Ga₂AlPAs₂ (I4̄m2), (100) surface plane, 4.0 Å film by DFT (PBEsol) → E_surf 0.6 J/m²
Sr₂Hf₇O₁₆ (R3̄) by DFT (PBE) → a-axis lattice constant 6.403 Å, cell parameter along the c axis 26.77 Å
Zn₂BVAs₄ (I4̄), (100) surface plane, 5.3 Å film by DFT (PBEsol) → mean nearest-neighbor separation 2.243 Å, film thickness (nucleus to nucleus) 4.330 Å, minimum interatomic distance 2.092 Å
tetragonal PbTiO₃ (P4mm), V_Pb⁰ center, 30-atom cell by HSEsol → calculated width of the largest electronic gap close to E_F 1.415 eV, calculated HOMO-LUMO gap 1.322 eV
KNbO₃ (Pm), V_Nb⁰ center, 30-atom cell, from the pure elements by RPBE (remark: doubtful: it includes the strain energy of another functional's geometry) → E_f 12.3 eV
In2Te5 (Cmc21), Sn substituting for In (site 1 of 2), 25% Sn by PBE+D3(BJ) → a-axis lattice constant 4.277 Å, lattice parameter b 16.38 Å, cell parameter along the c axis 13.14 Å, average of the 4 shortest interatomic distances from the doping site 3.006 Å, per-atom volume change ΔV/V_0 -0.886 %
RuRh₃Al₄ (Im3̄m) by DFT (r2SCAN) → V/N 13 Å³ per atom
NiZnSe₂ (R3̄m), In_Zn center, under -1.6% of biaxial strain in the (0001) plane ({111} on the underlying cubic axes), 1 in 7 by DFT (PBE) → a-axis lattice constant 3.573 Å, cell parameter along the c axis 18.90 Å, average of the 6 shortest interatomic distances from the doping site 2.810 Å, per-atom volume change ΔV/V_0 1.778 %